Computed values

the gas-phase protolysis GaF3 + HCOOH → Ga(HCOO)F2 + HF; r2SCAN-D4//ωB97X-D3(BJ) (remark: the same calculation in ωB97M-V missed its lab check on activation energies; the saddle lies below the separated products); activation enthalpy at 298 K relative to the separated reactants on the singlet surface -70.5 kJ/mol
the gas-phase reaction Co(MeCp)(C2H4)2 + H2 → CoH(C2H4)2 + MeCpH; PBE0-D3(BJ) (remark: not checked against measurements; the products need a change of spin; a lower saddle may have been missed; oxidative addition wasn't searched); H_TS − ΣH(separated reactants) at 298 K, one step 186.1 kJ/mol; entropy of activation at 298 K and 1 bar (elementary step, from separated reactants) -90 J/(mol K)
reaction of TiF4 with Si2Cl6 to form Ti(SiCl3)F3 and SiCl3F in the gas phase; PW6B95-D3(BJ)//ωB97X-D3(BJ) (remark: not checked against measurements; a far lower saddle may exist); activation enthalpy at 298 K relative to the separated reactants on the singlet surface 173.2 kJ/mol
gas-phase reaction Zn(iPr)2 + HF → Zn(iPr)F + C3H8; ωB97M(2)//PBE0-D3(BJ) (remark: not checked against measurements; the barrier from the reactants' complex may be much higher); H_TS − ΣH(separated reactants) at 298 K, one step 36.0 kJ/mol
gas-phase reaction Mo(NEt2)6 → Mo(NHEt)(NEt2)5 + C2H4; r2SCAN-D4//PBE0-D3(BJ) (remark: not checked against measurements; the program warned about an electronic state; a species has a lower, rearranged form); one-step activation enthalpy at 298 K 248.1 kJ/mol
gas-phase reaction PH2(NMe2) → PH + HNMe2; PBE0-D3(BJ) (remark: not checked against measurements; the saddle lies below the separated products; the products need a change of spin); one-step activation enthalpy at 298 K 205.3 kJ/mol; entropy change from reactants to transition state at 298 K and 1 bar, one step -5 J/(mol K)
gas-phase reaction Ga(NEt2)3 + HF → GaF(NEt2)2 + HNEt2; PBE0-D3(BJ) (remark: not checked against measurements; the reactants first form a complex; the barrier from the reactants' complex may be much higher); H_TS − ΣH(separated reactants) at 298 K, one step -51.4 kJ/mol; entropy of activation at 298 K and 1 bar (elementary step, from separated reactants) -146 J/(mol K)
the gas-phase reaction Si(CH3)3(OCH3) + SiH(OSiH3)3 → Si(CH3)3(Si(OSiH3)3) + CH3OH, second reactant: a molecular model of a hydride; surface modeled: silica; PBE0-D3(BJ)//ωB97X-D3(BJ) (remark: not checked against measurements); activation enthalpy at 298 K relative to the separated reactants on the singlet surface 250.4 kJ/mol
gas-phase oxidative addition CuCp + Si2H6 → Cu(SiH3)2Cp; CCSD(T)//ωB97X-D3(BJ) (remark: the same calculation in ωB97M-V missed its lab check on activation energies; its basis overbinds saddles with such heavy atoms, so the barrier is probably too low); activation enthalpy at 298 K relative to the separated reactants on the singlet surface -104.4 kJ/mol
the gas-phase reaction Bi(OEt)3 → Bi(OH)(OEt)2 + C2H4; ωB97M(2)//PBE0-D3(BJ) (remark: not checked against measurements); one-step activation enthalpy at 298 K 251.3 kJ/mol
gas-phase reaction Mo(MeCp)(CO)2(NO) + NH3 → Mo(NH2)(CO)2(NO) + MeCpH; CCSD(T)//PBE0-D3(BJ) (remark: not checked against measurements; the saddle lies below the separated products; the barrier from the reactants' complex may be much higher); H_TS − ΣH(separated reactants) at 298 K, one step 159.1 kJ/mol
gas-phase reaction Rh(allyl)(chd) + NH3 → Rh(NH2)(chd) + propene, chd: 1,3-cyclohexadiene; CCSD(T)//PBE0-D3(BJ) (remark: not checked against measurements; the barrier from the reactants' complex may be much higher); H_TS − ΣH(separated reactants) at 298 K, one step 83.4 kJ/mol
gas-phase reaction TeH(SH) → Te + H2S; r2SCAN-D4//PBE0-D3(BJ) (remark: not checked against measurements; the products need a change of spin); one-step activation enthalpy at 298 K 126.9 kJ/mol
the gas-phase reaction Zr(N(CH3)2)4 → ZrH(N(CH3)2)3 + CH3NCH2; ωB97M-V//PBE0-D3(BJ) (remark: this method missed its lab check on main-group barriers; the saddle lies below the separated products); ΔH‡(298 K), single step 161.4 kJ/mol
abstraction reaction WOCl4 + H → WOCl3 + HCl in the gas phase; r2SCAN-D4//ωB97X-D3(BJ) (remark: the same calculation in ωB97M-V missed its lab check on activation energies; strong spin-orbit coupling is left out); activation enthalpy ΔH‡ at 298 K for the doublet pathway from isolated reactants -15.7 kJ/mol
gas-phase reaction Al(CH3CH(CH3)O)(CH3)2 + Si(OCH3)(OSiH3)3 → Al(CH3CH(CH3)O)(CH3O)(CH3) + Si(CH3)(OSiH3)3, second reactant: a molecular model of a methoxy group; surface modeled: silica; r2SCAN-D4//ωB97X-D3(BJ) (remark: not checked against measurements); activation enthalpy at 298 K relative to the separated reactants on the singlet surface 10.0 kJ/mol
the gas-phase reaction Al(CH3CH2CH2CH2)(CH3)2 → Al(C2H5)(CH3)2 + C2H4; PBE0-D3(BJ) (remark: the same calculation in ωB97M-V missed its lab check on main-group barriers); ΔH‡(298 K), single step 159.2 kJ/mol; Eyring activation entropy at 298 K and 1 bar (single step) -8 J/(mol K)
gas-phase reaction Ni(tmeda)Cl2 + SiH2Cl2 → NiH(tmeda)Cl + SiHCl3, tmeda: tetramethylethylenediamine; ωB97M-V//ωB97X-D3(BJ) (remark: not checked against measurements; the saddle lies below the separated products); ΔH‡ (298 K, triplet path, vs. separated reactants) 36.5 kJ/mol
gas-phase reaction Ge(NEtMe)4 + NH3 → Ge(NH2)(NEtMe)3 + HNEtMe; PBE0-D3(BJ) (remark: not checked against measurements; the barrier from the reactants' complex may be much higher); H_TS − ΣH(separated reactants) at 298 K, one step 123.5 kJ/mol; entropy of activation at 298 K and 1 bar (elementary step, from separated reactants) -152 J/(mol K)
gas-phase reaction SeMe2 + H2O → SeMe(OH) + CH4; CCSD(T)//PBE0-D3(BJ) (remark: not checked against measurements; the barrier from the reactants' complex may be much higher); H_TS − ΣH(separated reactants) at 298 K, one step 357.2 kJ/mol
gas-phase reaction SiF3(NHEt) → SiF3(NH2) + C2H4; PBE0-D3(BJ) (remark: not checked against measurements); one-step activation enthalpy at 298 K 302.1 kJ/mol; entropy change from reactants to transition state at 298 K and 1 bar, one step -3 J/(mol K)
gas-phase oxidative addition Mo(CH2CHCH2)Cp(CO) + NH3 → MoH(CH2CHCH2)(NH2)Cp(CO); ωB97M-V//ωB97X-D3(BJ) (remark: this method missed its lab check on activation energies); activation enthalpy at 298 K relative to the separated reactants on the singlet surface 38.6 kJ/mol
gas-phase reaction InMe2(NHMe) → InHMe2 + HN=CH2; r2SCAN-D4//PBE0-D3(BJ) (remark: not checked against measurements; the saddle lies below the separated products); one-step activation enthalpy at 298 K 124.8 kJ/mol
gas-phase reaction Al(CH3)2I → Al(CH2)I + CH4; CCSD(T)//PBE0-D3(BJ) (remark: the same calculation in ωB97M-V missed its lab check on main-group barriers); ΔH‡(298 K), single step 333.1 kJ/mol
gas-phase reaction AlEt2Cl + HF → AlEt2F + HCl; CCSD(T)//PBE0-D3(BJ) (remark: not checked against measurements; the saddle lies below the separated products; the reactants first form a complex; the barrier from the reactants' complex may be much higher); H_TS − ΣH(separated reactants) at 298 K, one step -33.5 kJ/mol
the gas-phase reaction AlMe2(NiPr2) → AlMe2(NHiPr) + propene; ωB97M-V//PBE0-D3(BJ) (remark: not checked against measurements); one-step activation enthalpy at 298 K 276.7 kJ/mol; single-step barrier height in Gibbs free energy at 298 K and 1 bar 277 kJ/mol; single-step barrier height in Gibbs free energy at 500 K and 1 bar 277 kJ/mol; single-step barrier height in Gibbs free energy at 700 K and 1 bar 277 kJ/mol
the gas-phase reaction AlH3 → AlH + H2; ωB97M(2)//PBE0-D3(BJ) (remark: not checked against measurements); one-step activation enthalpy at 298 K 282.0 kJ/mol
gas-phase reaction SiMe3(NMe2) + NH3 → SiMe2(NH2)(NMe2) + CH4; CCSD(T)//PBE0-D3(BJ) (remark: not checked against measurements; the barrier from the reactants' complex may be much higher); H_TS − ΣH(separated reactants) at 298 K, one step 213.7 kJ/mol
gas-phase reaction WOCl4 + H2 → W(O)HCl3 + HCl; r2SCAN-D4//PBE0-D3(BJ) (remark: not checked against measurements); H_TS − ΣH(separated reactants) at 298 K, one step 147.5 kJ/mol
gas-phase reaction SiCl3(CH2CH2CH3) + Si(NH2)4 → SiCl2(NH2)(CH2CH2CH3) + SiCl(NH2)3, second reactant: a molecular model of an amino group; surface modeled: silicon nitride; PW6B95-D3(BJ)//ωB97X-D3(BJ) (remark: not checked against measurements; part of the path wasn't followed, so the barrier may be higher); activation enthalpy at 298 K relative to the separated reactants on the singlet surface 60.7 kJ/mol
gas-phase reaction Nb(OiPr)5 → NbH(OiPr)4 + Me2CO; ωB97M-V//PBE0-D3(BJ) (remark: not checked against measurements; the saddle lies below the separated products); one-step activation enthalpy at 298 K 146.3 kJ/mol; single-step barrier height in Gibbs free energy at 298 K and 1 bar 151 kJ/mol; single-step barrier height in Gibbs free energy at 500 K and 1 bar 154 kJ/mol; single-step barrier height in Gibbs free energy at 700 K and 1 bar 155 kJ/mol
abstraction reaction GeCl2 + H → GeCl + HCl in the gas phase; r2SCAN-D4//ωB97X-D3(BJ) (remark: the same calculation in ωB97M-V missed its lab check on activation energies; the saddle lies below the separated products); activation enthalpy ΔH‡ at 298 K for the doublet pathway from isolated reactants -34.0 kJ/mol